Computed values

We ran r2SCAN+rVV10 on RuCp2 adsorbed on bare bixbyite Y2O3(111) (coverage 0.52 per nm², intact) and found that its shortest interfacial C-Y bond, adsorbate C to substrate Y is 2.95 angstrom, its maximum adsorption-induced Ru–C bond length change is -0.014 angstrom and its largest Δr(C–C) upon adsorption is 0.011 angstrom.